Calculated properties

Calculations on TaSiGe in P3212 with DFT-LDA yield a density of states N(E) averaged over approximately E_F ± 0.2 eV of 0.356 states/eV per atom.
With r²SCAN, we obtain for Ge₃Sn₂SeTe₄ in I4mm an average volume per atom of 28.9 Å3/atom.